{"formula": "amorphous form of InGaZnO4", "case": "O atom (bonded to 2 In, 1 Ga and 1 Zn; 3.97 Å from the defect) at interstitial H (charge -1; as H on metal; nearest metals Zn at 1.6 Å, In at 2.1 Å, Zn at 2.8 Å, In at 3.0 Å and Ga at 3.3 Å)", "xc": "LAK on r²SCAN geometries", "remark": "such values missed their lab check; a learned potential made the glass; usually not the lowest form at this charge", "quadrupole coupling C_Q of ¹⁷O [MHz]": 3.06}
{"formula": "HCO on ethylbenzene-modified Mo(110) (1.7 ethylbenzene molecules nm⁻²)", "case": "1.75 nm² cell, PhEt: ethylbenzene", "xc": "optB88-vdW//rev-vdW-DF2", "remark": "the same calculation in rev-vdW-DF2 missed its lab check on clean surfaces; the search may have missed a lower arrangement of the layer; the clean surface's cell may differ in width", "change in adsorption energy from the clean surface (positive if weaker) [eV]": -0.03}
{"formula": "(Mg, Si)-codoped w-AlN with Mg on 12.5% and Si on 12.5% of cation sites", "case": "σ = 0, single SQS configuration, Al36Mg6Si6N48", "xc": "r²SCAN", "static permittivity perpendicular to c (at fixed strain)": 8.08, "static permittivity along c (at fixed strain)": 9.40}
{"formula": "a shorted capacitor of tetragonal (P4mm) BaTiO3 (001) between TiC(001) electrodes", "case": "17 cation planes thick, ending in TiO2, rock-salt TiC strained to fit the film, abrupt single-domain model, planes counted from the interface that the polarization points away from", "xc": "r²SCAN+rVV10", "remark": "not checked against measurements; the electrode is strained by up to 8.2%", "out-of-plane polar cation-anion offset in cation plane 7 [Å]": 0.09, "out-of-plane polar cation-anion offset in cation plane 8 [Å]": 0.07, "out-of-plane polar cation-anion offset in cation plane 9 [Å]": 0.09, "out-of-plane polar cation-anion offset in cation plane 10 [Å]": 0.07, "out-of-plane polar cation-anion offset in cation plane 11 [Å]": 0.09, "out-of-plane polar cation-anion offset in cation plane 12 [Å]": 0.07}
{"formula": "TiO2 in the rutile structure", "case": "coherent (100) epitaxy on WO2, film symmetry C2, in the basis of the undistorted rutile cell", "xc": "PBEsol", "remark": "the same calculation in PBEsol on the r2SCAN+rVV10 structure missed its lab check", "optical permittivity along a": 6.36, "optical permittivity along b": 6.76, "optical permittivity along c": 8.48}
{"formula": "c-Si", "case": "complex of substitutional S and a Si vacancy, net spin moment: 1 μB for charge +1, 0 μB for charge 0", "xc": "HISS", "remark": "the spin is unsure", "mass-weighted displacement ΔQ between the charge states (+1/0) [amu^½ Å]": 4.20, "largest displacement of an atom between the charge states (+1/0) [Å]": 0.44}
{"formula": "lone Ag atom on free-standing graphene with a V3 trivacancy", "xc": "HSE06+rVV10 on r²SCAN+rVV10 geometries", "remark": "not checked against measurements; a trap on the path costs more to leave; leaving the opening costs more", "barrier to pass through the sheet from where it lands [eV]": 0.05}
{"formula": "Sn at the (11-21)[1-100] symmetric tilt grain boundary in hcp Ru", "case": "substituting for Ru, 1.19 solute atoms per nm²", "xc": "LAK + Landauer transport", "remark": "the same calculation in r2SCAN missed its lab check on pure metals' clean boundaries; may not be converged", "specific resistance added to the clean boundary's [fΩ m²]": 0.118, "specific resistance [fΩ m²]": 0.516, "mean electron reflection probability [%]": 44.7, "Landauer conductance per area [×10¹⁵ S/m²]": 0.8668}
{"formula": "a single Ir adatom at an A step (with a square microfacet), with Sn in every second site of its edge, of Ir(111)", "xc": "transition-state theory on RPBE with r²SCAN+rVV10's prefactor", "remark": "the same calculation in r2SCAN+rVV10 missed its lab check on barriers; the adatom is metastable, as it's lower once it enters or rearranges the surface; the added element's arrangement is assumed; the prefactor is assumed, and may be tenfold off; only a scale, as the barrier is under 3 kT", "rate per path of descending the step by exchange (25 °C) [s⁻¹]": 1.2e+11, "rate per path of descending the step by exchange (100 °C) [s⁻¹]": 2.2e+11, "rate per path of descending the step by exchange (250 °C) [s⁻¹]": 4.2e+11, "rate per path of descending the step by exchange (400 °C) [s⁻¹]": 6.2e+11}
{"formula": "reaction Al(C2H5)2* + TiCpCl3* → Al(C2H5)2Cl* + TiCpCl2* on Al-terminated Al3Ti(110)", "xc": "harmonic transition-state theory on rev-vdW-DF2", "remark": "this method missed its lab check on barriers; a lower minimum lies just before the saddle", "log10 of the forward rate constant in s⁻¹ (200 °C, per site at unit coverages)": 11.9, "log10 of the forward rate constant in s⁻¹ (300 °C, per site at unit coverages)": 11.7, "log10 of the forward rate constant in s⁻¹ (400 °C, per site at unit coverages)": 11.6}
{"formula": "gas-phase DEA reaction GaF2I + e⁻ → GaF2⁻ + I", "xc": "CCSD(T)//ωB97X-D3(BJ)", "remark": "not checked against measurements", "thermochemical threshold energy at 0 K [eV]": 0.05}
{"formula": "isolated F⁰–S⁰ atom pair", "case": "lowest potential curve found, separated-atom asymptote set to zero", "xc": "scalar-relativistic PBE0", "remark": "not checked against measurements", "interaction energy (0.8 Å apart) [eV]": 71.42, "interaction energy (0.9 Å apart) [eV]": 37.53, "interaction energy (1 Å apart) [eV]": 18.58, "interaction energy (1.1 Å apart) [eV]": 7.963, "interaction energy (1.2 Å apart) [eV]": 2.048, "interaction energy (1.3 Å apart) [eV]": -1.165}
{"formula": "hydroxylated monoclinic HfO2(-111), with 2.3 terminal OH and 2.3 bridging OH per nm²", "case": "surface O atom (bonded to 3 Hf, and to Hf of the adsorbate; 1.4 Å below the adsorbate-free surface's top heavy atom) beside the adsorbed product of the step O-H* + O-Hf(NMe2)3* → (O)2Hf(NMe2)2* + HNMe2 (earlier: Hf(NMe2)4 binds at O-H and loses NMe2 as HNMe2), coverage 0.76 per nm²", "xc": "r²SCAN on r²SCAN+rVV10 geometries", "remark": "the product may have lower forms", "Bader charge of O (ground state) [e]": -1.35, "Bader charge of O (with the core hole, counting its charge) [e]": -0.82}
{"formula": "reaction SiH3SiH* → SiH3* + SiH* on Si/Ti-terminated C54-TiSi2(131) (axes a < b < c)", "xc": "optB88-vdW//rev-vdW-DF2", "remark": "the same calculation in rev-vdW-DF2 missed its lab check; an adsorbate has partly split", "activation barrier from the adsorbed reactant [eV]": 0.09}
{"formula": "α-AlF3(11-20)", "case": "reaction Al* + 3 F* + H(Me2amd)(g) → Al vacancy + AlF2(Me2amd)(g) + HF(g) (Me2amd = N,N'-dimethylacetamidinate) at a top Al atom (originally bonded to 5 F), 1.39 nm² cell", "xc": "r²SCAN+rVV10", "remark": "this method missed its lab check on which materials etch", "overall reaction energy per atom removed [eV]": 3.87}
{"formula": "α-cristobalite SiO2(101) with 4.9 single silanols per nm²", "case": "ordered monolayer of the aminosilane C12H29NSi (O-H* + R-SiMe2(NMe2) → O-SiMe2R* + HNMe2, R = octyl), 2.45 molecules per nm², 2 per cell", "xc": "rev-vdW-DF2", "number of gauche bonds in the tails [per cell]": 0, "mean number of bonds to the surface [per molecule]": 1, "mean bond length from the molecule's Si to the surface's O [Å]": 1.69}